crystal  space group  system  method  vacuum work function [eV]
tetragonal Sr-Pd-In-Sn compound Sr2PdIn2Sn4  I4/mmm  (101)-oriented surface, d_slab = 5.7 Å  r2SCAN+D3(BJ)-ATM  3.21